DFT results

At the r2SCAN level, tetragonal InKSe2 in I-42d (remark: doubtful: the cell is unstable against strain in DFT) shows an elastic tensor component C11 of 56.11 GPa, an elastic tensor component C12 of 21.64 GPa, an elastic tensor component C13 of 16.42 GPa, an elastic tensor component C33 of 17.56 GPa and an elastic tensor component C44 of 9.85 GPa. At the PBEsol level, trigonal ScBN2 in P3m1 (remark: doubtful: the cell is unstable against strain in DFT) shows an elastic tensor component C11 of -222.2 GPa, an elastic tensor component C12 of 535.2 GPa, an elastic tensor component C13 of 150.1 GPa, an elastic tensor component C33 of 415.3 GPa and an elastic tensor component C44 of -124.9 GPa. According to SevenNet-0 (machine-learned potential), tetragonal InFe2Ti in P4/mmm (remark: doubtful: it relaxed to a cell whose proportions differ from the given one's by over 8%) has an elastic tensor component C11 of 127.9 GPa, an elastic tensor component C12 of 116.3 GPa, an elastic tensor component C13 of 110.5 GPa, an elastic tensor component C33 of 173.2 GPa and an elastic tensor component C44 of 32.14 GPa. According to BEEF-vdW, cubic CdPb2SeO6 in Fm-3m (remark: doubtful: the cell is unstable against strain in DFT) has an elastic tensor component C11 of 192.4 GPa, an elastic tensor component C12 of 79.89 GPa and an elastic tensor component C44 of -55.97 GPa. At the SevenNet-0 (machine-learned potential) level, tetragonal Ga5NiTaTi in P4/mmm (keeping the TiTaNiAl5 lattice) shows an elastic tensor component C11 of 147.5 GPa, an elastic tensor component C12 of 163.5 GPa, an elastic tensor component C13 of 99.76 GPa, an elastic tensor component C33 of 172.7 GPa and an elastic tensor component C44 of 0.77 GPa. At the MACE-MPA-0 (machine-learned potential) level, cubic CuCoRhTa in F-43m shows an elastic tensor component C11 of 220.5 GPa, an elastic tensor component C12 of 225.8 GPa and an elastic tensor component C44 of 120.4 GPa. According to PET-OMat-S (machine-learned potential), tetragonal SnAg2Ca3 in P4/mmm has an elastic tensor component C11 of 41.44 GPa, an elastic tensor component C12 of 42.80 GPa, an elastic tensor component C13 of 25.86 GPa, an elastic tensor component C33 of 60.95 GPa and an elastic tensor component C44 of 24.17 GPa. At the PBEsol level, tetragonal copper dialuminide (CuAl2) in I4/mmm (remark: doubtful: differences from other cells or methods may come from unequal k-meshes, smearings or other settings) shows an elastic tensor component C11 of 169.6 GPa, an elastic tensor component C12 of 85.78 GPa, an elastic tensor component C13 of 64.29 GPa, an elastic tensor component C33 of 174.9 GPa and an elastic tensor component C44 of 2.21 GPa. At the r2SCAN level, cubic SnIr2Mn in Fm-3m (remark: doubtful: the cell is unstable against strain in DFT) shows an elastic tensor component C11 of 195.5 GPa, an elastic tensor component C12 of 232.3 GPa and an elastic tensor component C44 of 117.1 GPa. According to PBEsol, tetragonal IrRu7 in P4/mmm (remark: doubtful: the cell is unstable against strain in DFT) has an elastic tensor component C11 of 568.2 GPa, an elastic tensor component C12 of 110.3 GPa, an elastic tensor component C13 of 216.7 GPa, an elastic tensor component C33 of 579.4 GPa and an elastic tensor component C44 of 153.3 GPa. At the MACE-MPA-0 (machine-learned potential) level, tetragonal Ga3NbTa4 in I4/mmm shows an elastic tensor component C11 of 169.6 GPa, an elastic tensor component C12 of 208.9 GPa, an elastic tensor component C13 of 140.4 GPa, an elastic tensor component C33 of 221.2 GPa and an elastic tensor component C44 of 75.76 GPa. At the LDA level, tetragonal AgTlSe in P4/nmm shows an elastic tensor component C11 of 58.09 GPa, an elastic tensor component C12 of 30.63 GPa, an elastic tensor component C13 of 42.98 GPa, an elastic tensor component C33 of 51.76 GPa and an elastic tensor component C44 of -3.68 GPa. According to SevenNet-l3i5 (machine-learned potential), rhombohedral InRuF6 in R-3m (remark: not the ground state) has an elastic tensor component C11 of 18.24 GPa, an elastic tensor component C12 of 12.62 GPa, an elastic tensor component C13 of 7.00 GPa, an elastic tensor component C33 of 24.88 GPa and an elastic tensor component C44 of 4.04 GPa. At the MACE-MPA-0 (machine-learned potential) level, rhombohedral IrY6Se12 in R-3 shows an elastic tensor component C11 of 61.47 GPa, an elastic tensor component C12 of 44.10 GPa, an elastic tensor component C13 of 33.21 GPa, an elastic tensor component C33 of 52.69 GPa and an elastic tensor component C44 of 9.01 GPa. At the PBEsol level, trigonal ScAuSe2 in P3m1 (remark: doubtful: the cell is unstable against strain in DFT) shows an elastic tensor component C11 of 67.42 GPa, an elastic tensor component C12 of 87.73 GPa, an elastic tensor component C13 of 70.47 GPa, an elastic tensor component C33 of 104.0 GPa and an elastic tensor component C44 of 6.36 GPa. At the PET-MAD-S 1.6 (machine-learned potential) level, trigonal GaPbInF6 in P312 shows an elastic tensor component C11 of 52.20 GPa, an elastic tensor component C12 of 68.85 GPa, an elastic tensor component C13 of 20.33 GPa, an elastic tensor component C33 of 20.86 GPa and an elastic tensor component C44 of 6.46 GPa.